Simulation summary

r²SCAN gives an O atom (bonded to 1 In, 1 Ga and 1 Zn; to 1 In, 1 Ga and 2 Zn without the defect; 2.65 Å from the defect) at interstitial H (charge +1; as a hydroxyl; nearest metals Zn at 2.5 Å, In at 2.6 Å, Zn at 2.6 Å, Ga at 2.7 Å and Zn at 2.9 Å) in InGaZnO4 in a low-density amorphous state at 5.53 g/cm³ (remark: not checked against measurements; a learned potential made the glass; the structure isn't a minimum in HSE06; includes a lasting rearrangement of the glass; without the cell's charged background, about 0.2 eV higher per unit of positive charge; with the core hole its sign may differ) an initial-state contribution to the O 1s binding energy shift from the average over O atoms in the defect-free film of -0.74 eV and a ΔE_B(O 1s, initial state) with respect to the same site in the defect-free cell of -0.30 eV.
PBE0-D3(BJ)//ωB97X-D3(BJ) predicts that gaseous CH2F (name: fluoromethyl radical) (remark: not checked against measurements) has a vertical IP of 9.66 eV and a vertical electron detachment energy of the anion of 0.86 eV.
DD-PBE0 on HSE06 geometries predicts that a Mg-on-Sn substitution (Mg_Sn) in cassiterite (SnO2) (charge 0, spin 1, about C2v symmetry, nucleus: Sn with 6 O at 1.99 to 2.18 Å, 2.18 Å from the atom with the most spin, mean of 2 alike) (remark: the isotropic part lacks core polarization) has a ¹¹⁹Sn isotropic hyperfine parameter of 55.1 MHz and an anisotropic ¹¹⁹Sn hyperfine coupling constant b (A∥ = a + 2b) of 3.00 MHz.
scalar-relativistic ωB97M-V gives a free pair of neutral iodine and barium atoms (vs. E_cm, classical scattering on the repulsive part of V(r), lowest state found) (remark: not checked against measurements) a diffusion cross section at 100 eV of 6.83 Å², a diffusion cross section at 300 eV of 4.10 Å², a diffusion cross section at 1000 eV of 2.20 Å² and a diffusion cross section at 3000 eV of 1.15 Å².
r2SCAN on HSE06 geometries predicts that interstitial H next to interstitial O in β-Si3N4 (P63/m) (charge 0, spin 1/2, about C1 symmetry, nucleus: Si with 4 N at 1.72 to 1.76 Å, 2.82 Å from the atom with the most spin) (remark: this charge is never the stable one) has a ∫(ρ↑ − ρ↓) dV over the atom's Voronoi cell of 0.001 electrons.
LAK on r2SCAN geometries gives an O atom (bonded to 1 In, 2 Ga and 1 Zn at 1.89 to 2.28 Å) in amorphous mixed oxide of indium, gallium and zinc in the atomic proportions 1:3:2 (undefected host, quenched structure no. 4) (remark: such values missed their lab check; a learned potential made the glass) a nuclear quadrupole coupling constant C_Q of ¹⁷O of -2.89 MHz.
HSE06 predicts that Mg migration by the interstitial mechanism in cubic BAs (F-43m) (path: the lowest for long-range travel, charge +2) (remark: not checked against measurements) has an activation energy for migration of 2.17 eV, a ΔV_m (> 0 if the migration barrier rises under compression) of 3.9 Å3, a strain derivative of the migration barrier for biaxial strain in the (001) plane (tensile positive) of -54 meV/%, a lowest (signed) strain coefficient of the migration energy among orientations, under uniaxial tension along [110] of -74 meV/% and a max. dE_m/dε over orientations (uniaxial stress ∥ [110], tensile ε > 0) of 22 meV/%.
RPBE on r2SCAN geometries predicts that a Pd-on-Si substitution (Pd_Si) in TiSi2 (Fddd, No. 70) (chemical-potential range limited by precipitation of the pure elements or by vacancies forming spontaneously, without other compounds as competing phases) (remark: not checked against measurements) has an E_sol(Pd), Ti-rich, μ_Pd = E_bulk(Pd) of 0.25 eV and an E_sol(Pd), Si-rich, μ_Pd = E_bulk(Pd) of 1.03 eV.
r2SCAN+rVV10 predicts that a freestanding (-101)-oriented monoclinic HfO2 (P21/c) thin film with a thickness of 6 cation layers (adsorbate-free) (remark: not checked against measurements) has an out-of-plane distance between metal-ion layers 1 and 2, numbered from each free surface and averaged over the two of 1.714 Å, an out-of-plane distance between metal-ion layers 2 and 3, numbered from each free surface and averaged over the two of 1.813 Å and an out-of-plane distance between metal-ion layers 3 and 4, numbered from each free surface and averaged over the two of 2.035 Å.
r2SCAN+rVV10//rev-vdW-DF2 gives CH3CH2CHC adsorbed on Si-terminated Mo3Si(110) (remark: the same calculation in rev-vdW-DF2 missed its lab check) a formation energy (reference species: CH4(g), H2(g)) of 3.65 eV.
r2SCAN+rVV10 predicts that single lead adatom on suspended monolayer GaS without defects (remark: not checked against measurements; assumes that the spin changes freely) has a through-plane migration barrier across the sheet from the landing site of 2.97 eV.
HSE06 on r2SCAN+rVV10 geometries gives the non-polar Pbcn phase of HfO2 with 6.25% of the cations replaced by Ti (ε_xx = ε_yy = -1% referred to the polar phase's (001) plane, this phase's own lowest-energy orientation, one SQS realization, Hf30Ti2O64) (remark: not checked against measurements) a total energy difference with respect to the Pca2_1 ferroelectric film of -38.3 meV per formula unit.
PBEsol ΔSCF on HSE06 geometries gives a Si atom (bonded to 4 C at 1.88 to 1.97 Å; bonded to the added C; 0.7 Å into the 4H-SiC from the interface at the Si face (0001) of 4H-SiC) at interstitial C (charge 0; 1.0 Å into the amorphous SiO2 from the interface at the Si face (0001) of 4H-SiC) in a stack of SiO2 on polar 4H-SiC surfaces (remark: atoms' shifts narrowly missed their lab check; one small model of the interface; a bond of the stack has broken; the frozen core made Si's shifts 12% too large in test molecules) a ΔE_B(Si 2p) relative to the same atom in the defect-free system of 0.41 eV, a ΔE_B^initial(Si 2p) vs. the same atom without the defect of 0.57 eV and a Si 2p chemical shift due to final-state effects, relative to the same atom in the defect-free system of -0.16 eV.
ωB97M-V/SMD//B3LYP-D4 gives In-As bond breaking by HBr(aq) in InAs modeled as an In(OH)2(H2O)-AsH2 cluster (3 extra explicit H2O, [preassociated etchant] = 1 M, via initial coordination of the entering group to the metal) (remark: this method missed its lab check; includes the metal's uptake of water; the metal may hold too few waters) an electronic energy ΔE of the product complex referenced to the free reactants of -67.5 kJ mol⁻¹.
DD-r2SCAN gives Rh on Ga's site in wurtzite GaN (P63mc) (in its lowest form at each charge) (remark: not checked against measurements) a lowest principal elastic dipole moment at charge -1 and E_F = E_v (positive sign: defect expands the lattice) of 7.5 eV, a middle eigenvalue of the elastic dipole tensor, charge state -1, E_F at the valence band maximum (positive for lattice expansion) of 7.5 eV and a largest elastic dipole eigenvalue at charge -1, Fermi energy at the valence-band maximum (positive if the lattice expands) of 10.6 eV.
RPBE ΔSCF on r2SCAN+rVV10 geometries predicts that a Pt atom (bonded to 4 C, and to Ti of the surface) of intact adsorbed Pt(MeCp)Me3 on bare TiN (100) substrate (surface coverage 0.86 nm⁻²) (remark: its lab check passed, but had no case like this; partly dissociated, with a bond stretched by over 18%; its calibration, in a metal, may not carry over; less sure for a transition metal in a compound) has a BE(Pt 4f7/2) relative to the Fermi edge with single-line experimental calibration of 72.56 eV.
RPBE//rev-vdW-DF2 gives Ru(C2H5)Cp(CO)2 adsorbed on Ru(0001) precovered with 3.8 NH per nm² (slab area 1.59 × 10⁻¹⁴ cm² per cell) (remark: the same calculation in rev-vdW-DF2 missed its lab check on clean surfaces) a ΔE_ads (negative for stable adsorption) of 0.29 eV and a ΔE_ads relative to the clean surface (positive = weaker adsorption) of 0.64 eV.
r2SCAN molecular dynamics predicts that one impact of a neutral 15 eV Ar atom on monolayer of MoS2 (incident along the normal, on a line that passes 1.44 Å from S at the top and 1.89 Å from S at the top, slab at 0 K) (remark: one trajectory, not a mean) has a deepest penetration of the argon projectile beneath the uppermost slab atom (negative if it stays above that atom) of -0.49 Å, a distance of closest approach between the projectile and any Mo atom of 2.66 Å, a distance of closest approach between the projectile and any S atom of 2.01 Å, a maximum recoil energy of any S target atom of 1.59 eV and a maximum recoil energy of any Mo target atom of 2.04 eV.
PBEsol at r2SCAN's lattice predicts that the Sb-Cl pair (Sb_Si–Cl_i) in diamond cubic Si (q = 0, point group C1) (remark: may depend on the cell's size and k-points) has a d(Cl–Si) at the defect of 2.115 Å.
r²SCAN predicts that B on O's site in anatase TiO2 (I41/amd) has a nearest-neighbour distance d_NN of B (neighbour: O), charge +5 of 1.36 Å and a displacement of B from the lattice site in charge state +5 of 2.32 Å.
r²SCAN gives LaNi4Si (Cmmm, No. 65) (c < a < b setting) an a of 5.212 Å, a b-axis length of 8.228 Å and a c of 3.954 Å.
optB88-vdW//rev-vdW-DF2 predicts that the reaction Al(N(CH3)2)(Me-amd)* → Al(Me-amd)* + N(CH3)2* on Al/Ni-terminated NiAl(110) (Me-amd: N,N'-dimethylacetamidinate) (remark: this method puts whole depositions too far uphill) has a ΔE of reaction with adsorbates at infinite separation of 0.94 eV.
detailed balance with unit sticking on rev-vdW-DF2 predicts that TiI4 adsorbed on Al-terminated Al3Ti(110) (remark: this method missed its lab check on binding energies) has a log10(k_des/s⁻¹) at 200 °C of -7.6, a log10(k_des/s⁻¹) at 300 °C of -3.3 and a log10(k_des/s⁻¹) at 400 °C of -0.3.
r²SCAN predicts that an O atom (bonded to 1 Ga and 3 Zn at 1.87 to 2.23 Å) in amorphous mixed oxide of indium, gallium and zinc in the atomic proportions 1:1:2 (undefected host, quenched structure no. 3) (remark: such values missed their lab check; a learned potential made the glass) has a nuclear quadrupole coupling constant C_Q of ¹⁷O of 3.08 MHz and an EFG tensor asymmetry of 0.47.
LAK on r2SCAN geometries gives an O atom (bonded to 1 In and 3 Zn; 3.21 Å from the defect) at an O vacancy holding one H (charge -1; as H on metal; the missing O was bonded to 1 In and 2 Zn; nearest metals Zn at 1.8 Å, Zn at 2.0 Å, In at 2.2 Å, In at 3.2 Å and Zn at 3.3 Å) in amorphous oxide of In and Zn in the atomic ratio 1:2 (remark: such values missed their lab check; a learned potential made the glass; it may ionize in a larger cell; metals trap two of the electrons, and in HSE06 such forms are almost never as stable as charge +1) a nuclear quadrupole coupling constant C_Q of ¹⁷O of -2.40 MHz.
RPBE//rev-vdW-DF2 predicts that the CuAl2(1 1 1) surface (I4/mcm, No. 140) (outer planes as cut: Cu2/Al/Al2/Al at depths of 0.0/0.2/0.8/1.4 Å, axes: 6.0 × 6.0 × 4.9 Å) (remark: not checked against measurements) has a surface energy (at mid-range chemical potentials) of 1.24 J/m².
ωB97M-V//ωB97X-D3(BJ) gives the gas-phase dissociative ionization e⁻ + GaMeI2 → GaMeI + I⁺ + 2 e⁻ (remark: not checked against measurements) a thermodynamic energy threshold E_thr at 0 K of 13.32 eV.
RPBE gives the C–vacancy complex in Fe (Im-3m, No. 229) (FM state, C 5-fold coordinated to Fe) (remark: not checked against measurements) a binding energy of interstitial carbon to the vacancy excluding ZPE (positive for attraction) of 0.46 eV and an E_b of interstitial C to the vacancy (with ZPE, E_b > 0 for attraction) of 0.48 eV.
HSE06-D3(BJ)//r2SCAN+rVV10 with a ωB97M-V cluster correction gives the reaction SiH3Cl(g) → SiH3* + Cl* (dissociative adsorption) at two bonded surface atoms (bare Ge and bare Ge) on H/Ge(110) surface, H-covered everywhere but the reaction site (slab model with a 1.36 nm² lateral cell) (remark: r2SCAN+rVV10 missed its lab check on barriers) an activation barrier relative to the adsorbed state of 0.60 eV, an E_TS − E(separated reactants) of 0.12 eV, a reverse activation barrier E_a(rev) of 1.82 eV and an effective energy barrier (largest climb from any state to any later state on the path) of 0.60 eV.
ωB97M-V//ωB97X-D3(BJ) predicts that gaseous RhCp(cod) (name: (1,5-cyclooctadiene)(cyclopentadienyl)rhodium) (remark: not checked against measurements) has a vertical IP of 7.04 eV and an adiabatic IE of 6.50 eV.
r2SCAN with half a core hole predicts that an O atom (neighbours Zn at 1.93 Å (which has 4 O), Zn at 1.93 Å (4 O), Zn at 2.05 Å (4 O), In at 2.12 Å (6 O)) in amorphous oxide of In and Zn in the atomic ratio 1:3 (no defects, quench #4, broadening = 1 eV, energy calibrated to expt. ZnO peak) (remark: such values missed their lab check; a learned potential made the glass) has an O K-edge XANES onset energy at σ = 0.25 Mb of 531.88 eV, a centroid energy of the O K-edge absorption spectrum between 528 and 548 eV of 539.03 eV, a X-ray absorption peak energy E_p (O K edge, 1st of 3 peaks) of 534.7 eV, an absorption peak position E_peak at the O K edge (peak 2 of 3) of 538.1 eV and an energy of the 3rd of 3 absorption maxima at the oxygen K edge of 545.4 eV.
TASK on r2SCAN geometries predicts that SiGe (F-43m) at a substitutional Sn doping level of 7.3×10²⁰ cm⁻³ (Si-site dopant fraction x = 3.12%) (ordered alloy phase, periodic dopants in the neutral charge state, undoped r2SCAN lattice vectors, spin-orbit effects omitted) (remark: not checked against measurements) has a conduction band velocity normalized to the undoped band's at the level one electron per dopant would reach (corrected for the dopant array's band folding) of 1, an unfolded conduction-band spectral weight at the Fermi level expected for one electron per dopant of 96 %, a projection of the conduction band onto Sn atoms at the Fermi energy for one electron per dopant atom of 1.6 % and a conduction-band character from the original atom on the dopant site before substitution, at the one-electron-per-dopant Fermi level of 1.5 %.